Computed values

DFT (r2SCAN) run on Zr4PdAu (P4/mmm) finished: enthalpy of formation = -0.47 eV/atom
DFT (r2SCAN) run on trigonal LaLiO₉SrTi₃ (No. 156) finished: enthalpy of formation = -3.34 eV/atom
DFT (r2SCAN) run on monoclinic AsGe₃S₂Y₆ (No. 12) finished: enthalpy of formation = -1.56 eV/atom
DFT (r2SCAN) run on tetragonal TaB₂ (tantalum diboride) (No. 141) finished: enthalpy of formation = -0.67 eV/atom [lab value: TaB2 (P6/mmm): formation enthalpy -209.2 kJ/mol (298 K)]
DFT (r2SCAN) run on tetragonal Bi₂ZnTiO₆ (bismuth zinc titanate) (No. 99) finished: enthalpy of formation = -1.93 eV/atom
DFT (r2SCAN) run on monoclinic Ti₃C₂ (titanium carbide) (No. 12) finished: enthalpy of formation = -0.90 eV/atom
DFT (r2SCAN) run on monoclinic ordered Ba₀.₅Ca₀.₅P₂O₆ (No. 14) finished: enthalpy of formation = -2.73 eV/atom
r2SCAN+rVV10 run on monoclinic LaSnTe₃ (lanthanum tin telluride) (No. 12) finished: enthalpy of formation = -0.99 eV/atom
DFT (r2SCAN) run on Hf3TiAs4 (P3m1) finished: enthalpy of formation = -1.13 eV/atom
DFT (r2SCAN) run on monoclinic Na₂TlPuO₆ (sodium thallium plutonium oxide) (No. 14) finished: enthalpy of formation = -1.87 eV/atom
r2SCAN+rVV10 run on orthorhombic Ba₈Cu₃In₄N₅ (barium copper indium nitride) (No. 71) finished: enthalpy of formation = -0.60 eV/atom
DFT (r2SCAN) run on tetragonal intermetallic La₄RuZn₃ (No. 139) finished: enthalpy of formation = -0.29 eV/atom
r2SCAN+rVV10 run on triclinic C₁₆H₁₂Cl₂O₂S (No. 2) finished: enthalpy of formation = -0.11 eV/atom
DFT (r2SCAN) run on Zr2Pt9Zn (P4/mmm) finished: enthalpy of formation = -0.89 eV/atom
r2SCAN+rVV10 run on orthorhombic Mg₃MnTe₄ (magnesium manganese telluride) (No. 31) finished: enthalpy of formation = -0.90 eV/atom
r2SCAN+rVV10 run on PrBi (P4/mmm) finished: enthalpy of formation = -0.96 eV/atom [lab value: PrBi (NaCl type, Fm-3m): formation enthalpy -47.8 kcal/mol]
r2SCAN+rVV10 run on NaYZnSe3 (P21/m) finished: enthalpy of formation = -1.52 eV/atom
DFT (r2SCAN) run on cubic intermetallic V₆FePd (No. 200) finished: enthalpy of formation = -0.12 eV/atom
r2SCAN+rVV10 run on rhombohedral PS₃Te₄Y₈ (No. 166) finished: enthalpy of formation = -1.92 eV/atom
DFT (r2SCAN) run on cubic ScAuGe (scandium gold germanide) (No. 216) finished: enthalpy of formation = -0.78 eV/atom
r2SCAN+rVV10 run on rhombohedral AtBaBiSr (No. 160) finished: enthalpy of formation = -1.43 eV/atom
DFT (r2SCAN) run on rhombohedral CHf₂Sb (No. 166) finished: enthalpy of formation = -0.76 eV/atom
DFT (r2SCAN) run on Ba8AgAu2P (P2/m) finished: enthalpy of formation = -0.56 eV/atom
r2SCAN+rVV10 run on trigonal Ag₆Br₅Cl (No. 156) finished: enthalpy of formation = -0.40 eV/atom
r2SCAN+rVV10 run on triclinic C₁₅H₁₁NO₃ (No. 2) finished: enthalpy of formation = -0.22 eV/atom
DFT (r2SCAN) run on Li2PbF6 (P-31m) finished: enthalpy of formation = -2.64 eV/atom
DFT (r2SCAN) run on rhombohedral intermetallic Y₂Zn₁₂Al₅ (No. 166) finished: enthalpy of formation = -0.22 eV/atom
DFT (r2SCAN) run on CaZrAu2Ga2 (P-6m2) finished: enthalpy of formation = -0.75 eV/atom
r2SCAN+rVV10 run on orthorhombic Fr₃PaS₄ (francium protactinium sulfide) (No. 65) finished: enthalpy of formation = -1.59 eV/atom
DFT (r2SCAN) run on monoclinic Ag₂CaF₈Ge (No. 10) finished: enthalpy of formation = -2.52 eV/atom
DFT (r2SCAN) run on orthorhombic intermetallic Ba₃Zn₉Al₂ (No. 71) finished: enthalpy of formation = -0.18 eV/atom
r2SCAN+rVV10 run on triclinic C₂₁H₁₆ClNO (No. 2) finished: enthalpy of formation = -0.04 eV/atom